{"formula": "YSc2MgGa4", "sg": "No. 166", "xc": "r²SCAN", "minimum scandium–gallium bond distance d_min [angstrom]": 2.85, "minimum magnesium–gallium bond distance d_min [angstrom]": 2.92, "minimum yttrium–gallium bond distance d_min [angstrom]": 2.96}
{"formula": "ZrPt2In7", "sg": "No. 139", "xc": "r²SCAN", "minimum platinum–indium bond distance d_min [angstrom]": 2.72, "NN In–In separation [angstrom]": 3.14, "minimum zirconium–indium bond distance d_min [angstrom]": 3.16}
{"formula": "C14H12CdN4O2S2", "sg": "P-1", "xc": "r²SCAN+rVV10", "minimum oxygen–hydrogen bond distance d_min [angstrom]": 0.99, "minimum carbon–hydrogen bond distance d_min [angstrom]": 1.08, "minimum carbon–nitrogen bond distance d_min [angstrom]": 1.17, "minimum carbon–oxygen bond distance d_min [angstrom]": 1.37, "minimum carbon–sulfur bond distance d_min [angstrom]": 1.63, "minimum cadmium–nitrogen bond distance d_min [angstrom]": 2.25}
{"formula": "CsKCd2Sb2", "sg": "No. 164", "xc": "r²SCAN+rVV10", "minimum cadmium–antimony bond distance d_min [angstrom]": 2.79, "minimum potassium–cadmium bond distance d_min [angstrom]": 3.69, "minimum cesium–antimony bond distance d_min [angstrom]": 4.02}
{"formula": "Cu5Zn", "sg": "No. 189", "xc": "r²SCAN", "NN Cu–Cu separation [angstrom]": 2.54, "minimum copper–zinc bond distance d_min [angstrom]": 2.55}
{"formula": "Na2ThGeSe4", "sg": "No. 10", "xc": "r²SCAN+rVV10", "minimum germanium–selenium bond distance d_min [angstrom]": 2.85, "minimum thorium–selenium bond distance d_min [angstrom]": 2.87, "minimum sodium–selenium bond distance d_min [angstrom]": 3.00}
{"formula": "Y6GaAs2", "sg": "No. 189", "xc": "r²SCAN+rVV10", "minimum yttrium–gallium bond distance d_min [angstrom]": 2.91, "minimum yttrium–arsenic bond distance d_min [angstrom]": 2.99}
{"formula": "Rb4VTe4", "sg": "No. 137", "xc": "r²SCAN+rVV10", "minimum vanadium–tellurium bond distance d_min [angstrom]": 2.57, "minimum rubidium–tellurium bond distance d_min [angstrom]": 3.69}
{"formula": "CaMg4Pd15", "sg": "No. 123", "xc": "r²SCAN", "minimum magnesium–palladium bond distance d_min [angstrom]": 2.76, "NN Pd–Pd separation [angstrom]": 2.76, "minimum calcium–palladium bond distance d_min [angstrom]": 2.81}
{"formula": "Mg3Pd2Al", "sg": "No. 227", "xc": "r²SCAN", "minimum palladium–aluminum bond distance d_min [angstrom]": 2.59, "minimum magnesium–palladium bond distance d_min [angstrom]": 2.74}
{"formula": "NaIn2MoF8", "sg": "C2/m", "xc": "r²SCAN+U", "minimum molybdenum–fluorine bond distance d_min [angstrom]": 2.05, "minimum indium–fluorine bond distance d_min [angstrom]": 2.11, "minimum sodium–fluorine bond distance d_min [angstrom]": 2.26}
{"formula": "K2NaNpO4", "sg": "No. 10", "xc": "r²SCAN", "minimum neptunium–oxygen bond distance d_min [angstrom]": 1.98, "minimum sodium–oxygen bond distance d_min [angstrom]": 2.39, "minimum potassium–oxygen bond distance d_min [angstrom]": 2.64}
{"formula": "Ti3Cu2Au2", "sg": "No. 139", "xc": "r²SCAN", "NN Cu–Cu separation [angstrom]": 2.63, "minimum titanium–copper bond distance d_min [angstrom]": 2.64, "minimum copper–gold bond distance d_min [angstrom]": 2.71, "minimum titanium–gold bond distance d_min [angstrom]": 2.73}
{"formula": "Fe2Pd3Pt4", "sg": "No. 12", "xc": "r²SCAN", "NN Pd–Pd separation [angstrom]": 2.70, "minimum iron–platinum bond distance d_min [angstrom]": 2.71, "minimum palladium–platinum bond distance d_min [angstrom]": 2.71}
{"formula": "Ti2WSi6", "sg": "No. 21", "xc": "r²SCAN", "NN Si–Si separation [angstrom]": 2.52, "minimum titanium–silicon bond distance d_min [angstrom]": 2.55, "minimum tungsten–silicon bond distance d_min [angstrom]": 2.57}
{"formula": "ScTi5", "sg": "No. 15", "xc": "r²SCAN", "NN Ti–Ti separation [angstrom]": 2.63, "minimum scandium–titanium bond distance d_min [angstrom]": 2.73}
{"formula": "Ca2Pt4AgSb3", "sg": "No. 115", "xc": "r²SCAN", "minimum platinum–antimony bond distance d_min [angstrom]": 2.53, "minimum platinum–silver bond distance d_min [angstrom]": 2.68, "minimum calcium–platinum bond distance d_min [angstrom]": 3.43}
{"formula": "ScTiCu4Sn2", "sg": "No. 123", "xc": "r²SCAN", "minimum copper–tin bond distance d_min [angstrom]": 2.70, "minimum titanium–copper bond distance d_min [angstrom]": 2.70, "minimum scandium–copper bond distance d_min [angstrom]": 2.76}
{"formula": "C16H14K2N6O5", "sg": "No. 5", "xc": "r²SCAN+rVV10", "minimum oxygen–hydrogen bond distance d_min [angstrom]": 0.98, "minimum carbon–hydrogen bond distance d_min [angstrom]": 1.08, "minimum carbon–oxygen bond distance d_min [angstrom]": 1.25, "NN N–N separation [angstrom]": 1.30, "minimum carbon–nitrogen bond distance d_min [angstrom]": 1.36, "minimum potassium–oxygen bond distance d_min [angstrom]": 2.68}
{"formula": "Sc5Al2Bi", "sg": "No. 140", "xc": "r²SCAN", "minimum scandium–aluminum bond distance d_min [angstrom]": 2.84, "minimum scandium–bismuth bond distance d_min [angstrom]": 3.01}
{"formula": "Ni2Se3", "sg": "No. 163", "xc": "r²SCAN", "minimum nickel–selenium bond distance d_min [angstrom]": 2.40}
{"formula": "Y2SiBr2", "sg": "No. 166", "xc": "r²SCAN+rVV10", "minimum yttrium–silicon bond distance d_min [angstrom]": 2.85, "minimum yttrium–bromine bond distance d_min [angstrom]": 2.95}
{"formula": "KNa2UBr6", "sg": "No. 146", "xc": "r²SCAN+U", "minimum sodium–bromine bond distance d_min [angstrom]": 2.92, "minimum uranium–bromine bond distance d_min [angstrom]": 2.94, "minimum potassium–bromine bond distance d_min [angstrom]": 3.21}
{"formula": "Ba3Pd2Al9", "sg": "Immm", "xc": "r²SCAN", "minimum palladium–aluminum bond distance d_min [angstrom]": 2.55, "NN Al–Al separation [angstrom]": 2.70, "minimum barium–aluminum bond distance d_min [angstrom]": 3.44, "NN Ba–Ba separation [angstrom]": 3.76}
{"formula": "CsBaVO4", "sg": "No. 62", "xc": "r²SCAN", "minimum vanadium–oxygen bond distance d_min [angstrom]": 1.70, "minimum barium–oxygen bond distance d_min [angstrom]": 2.74, "minimum cesium–oxygen bond distance d_min [angstrom]": 2.96}
{"formula": "MgHgP2O7", "sg": "No. 2", "xc": "r²SCAN", "minimum phosphorus–oxygen bond distance d_min [angstrom]": 1.51, "minimum magnesium–oxygen bond distance d_min [angstrom]": 2.05, "minimum mercury–oxygen bond distance d_min [angstrom]": 2.17}
{"formula": "Zr6RuSi2", "sg": "No. 189", "xc": "r²SCAN", "minimum zirconium–ruthenium bond distance d_min [angstrom]": 2.65, "minimum zirconium–silicon bond distance d_min [angstrom]": 2.86}
{"formula": "V5WMo2", "sg": "No. 55", "xc": "r²SCAN", "minimum vanadium–molybdenum bond distance d_min [angstrom]": 2.55, "NN V–V separation [angstrom]": 2.55, "minimum vanadium–tungsten bond distance d_min [angstrom]": 2.55}
{"formula": "CeAgOTe", "sg": "P4/nmm", "xc": "r²SCAN", "minimum cerium–oxygen bond distance d_min [angstrom]": 2.39, "minimum silver–tellurium bond distance d_min [angstrom]": 2.90}
{"formula": "C24H24CuN6O8S2", "sg": "No. 2", "xc": "r²SCAN+rVV10", "minimum nitrogen–copper bond distance d_min [angstrom]": 2.04}
{"formula": "KS2F9", "sg": "P-1", "xc": "r²SCAN+rVV10", "minimum sulfur–fluorine bond distance d_min [angstrom]": 1.57, "minimum potassium–fluorine bond distance d_min [angstrom]": 2.62}
{"formula": "EuNpO3", "sg": "No. 62", "xc": "r²SCAN", "minimum neptunium–oxygen bond distance d_min [angstrom]": 2.25, "minimum europium–oxygen bond distance d_min [angstrom]": 2.43}